As impurity occupying Si site 1 in atomic plane 1 of an amorphous Ti0.50(Si,Ge)0.50 contact to Si0.5Ge0.5 (sample 3, neighbouring atoms: 1 Ti, 1 Ge and 2 Si)
functional: r²SCAN
volume change on adding the dopant: 9.82 Å^3
energy remaining after the dopant is removed: -0.0011 eV
absolute value of the volume change that persists after the dopant is removed: 1.4 Å^3

C for Si in plane 3 (site 1, with 2 Ge and 2 Si as neighbours) at a contact of amorphous Ti0.62(Si,Ge)0.38 on Si0.5Ge0.5, sample 1
functional: r²SCAN
volume change on adding the dopant: -15.4 Å^3
energy remaining after the dopant is removed: 0.00056 eV
absolute value of the volume change that persists after the dopant is removed: 0.16 Å^3

B for Si in the film (site 10, with 6 Ti and 1 Si as neighbours) at a contact of amorphous Ti0.50Si0.50 on Si, sample 17
functional: r²SCAN
volume change on adding the dopant: -7.74 Å^3
energy remaining after the dopant is removed: 0.00042 eV
absolute value of the volume change that persists after the dopant is removed: 0.062 Å^3

Sb_Si at the a-Ti0.33Si0.67/Si contact (plane 3, site 1, 4 Si neighbours, sample 4)
functional: r²SCAN
volume change on adding the dopant: 5.18 Å^3
energy remaining after the dopant is removed: 0.00033 eV
absolute value of the volume change that persists after the dopant is removed: 0.014 Å^3

As for Si in plane 4 (site 4, with 4 Si as neighbours) at a contact of amorphous Ti0.50Si0.50 on Si, sample 15
functional: r²SCAN
volume change on adding the dopant: 2.87 Å^3
energy remaining after the dopant is removed: 0.00021 eV
absolute value of the volume change that persists after the dopant is removed: 0.11 Å^3

phosphorus replacing silicon at site 1 (surrounded by 3 Ge and 1 Si) in atomic layer 1 of sample 15 of an amorphous Ti0.50(Si,Ge)0.50 contact on Si0.5Ge0.5
functional: r²SCAN
volume change on adding the dopant: -1.90 Å^3
energy remaining after the dopant is removed: 0.00021 eV
absolute value of the volume change that persists after the dopant is removed: 0.032 Å^3

selenium dopant replacing silicon at film site 1, next to 4 Ti and 1 Si atoms, in sample 1 of an amorphous Ti0.50Si0.50 contact to silicon
functional: r²SCAN
volume change on adding the dopant: 1.24 Å^3
energy remaining after the dopant is removed: 0.00044 eV
absolute value of the volume change that persists after the dopant is removed: 0.016 Å^3

In in a void on the film side of the a-Mo0.33Si0.67/Si interface (sample 3, site 2, coordinated by 1 Mo and 7 Si)
functional: r²SCAN
volume change on adding the dopant: 9.14 Å^3
energy remaining after the dopant is removed: 0.00015 eV
absolute value of the volume change that persists after the dopant is removed: 0.044 Å^3

Ga_Si at the a-Ti0.50Si0.50/Si contact (plane 3, site 2, 4 Si neighbours, sample 1)
functional: r²SCAN
volume change on adding the dopant: -0.325 Å^3
energy remaining after the dopant is removed: 0.00049 eV
absolute value of the volume change that persists after the dopant is removed: 0.17 Å^3

S substituting for Si at site 1, coordinated by 3 Ge and 1 Si, in an amorphous Ti0.50(Si,Ge)0.50 contact layer on Si0.5Ge0.5 (wide sample 6)
functional: r²SCAN
volume change on adding the dopant: 6.61 Å^3
energy remaining after the dopant is removed: 0.00036 eV
absolute value of the volume change that persists after the dopant is removed: 0.22 Å^3

a-Ti0.50(Si,Ge)0.50/Si0.5Ge0.5 (contact sample 4, dopant: Al on Ge, plane 4, site 3, NN: 1 Ge, 3 Si)
functional: r²SCAN
volume change on adding the dopant: -1.02 Å^3
energy remaining after the dopant is removed: 0.00060 eV
absolute value of the volume change that persists after the dopant is removed: 0.60 Å^3

a-Ti0.50(Si,Ge)0.50/Si0.5Ge0.5 interface with Sb replacing Ge at site 3 of the amorphous film (1 Ti and 3 Ge neighbours, sample 11)
functional: r²SCAN
volume change on adding the dopant: 5.27 Å^3
energy remaining after the dopant is removed: 0.00081 eV
absolute value of the volume change that persists after the dopant is removed: 0.081 Å^3

B_Si at the a-Hf0.50Si0.50/Si contact (plane 4, site 2, 4 Si neighbours, sample 1)
functional: r²SCAN
volume change on adding the dopant: -10.7 Å^3
energy remaining after the dopant is removed: 0.00070 eV
absolute value of the volume change that persists after the dopant is removed: 0.19 Å^3

S for Si in plane 5 (site 8, with 4 Si as neighbours) at a contact of amorphous Ti0.50Si0.50 on Si, wide sample 1
functional: r²SCAN
volume change on adding the dopant: -0.411 Å^3
energy remaining after the dopant is removed: 0.00060 eV
absolute value of the volume change that persists after the dopant is removed: 0.21 Å^3

Sn for Ge in the film (site 1, with 4 Ni and 2 Si as neighbours) at a contact of amorphous Ni0.50(Si,Ge)0.50 on Si0.5Ge0.5, sample 2
functional: r²SCAN
volume change on adding the dopant: 6.36 Å^3
energy remaining after the dopant is removed: -0.0027 eV
absolute value of the volume change that persists after the dopant is removed: 0.036 Å^3

boron interstitial at site 3 (3 Ti, 3 Ge and 1 Si neighbours) in an amorphous Ti0.50(Si,Ge)0.50 contact layer on Si0.5Ge0.5 (sample 3)
functional: r²SCAN
volume change on adding the dopant: 5.99 Å^3
energy remaining after the dopant is removed: -0.00081 eV
absolute value of the volume change that persists after the dopant is removed: 0.75 Å^3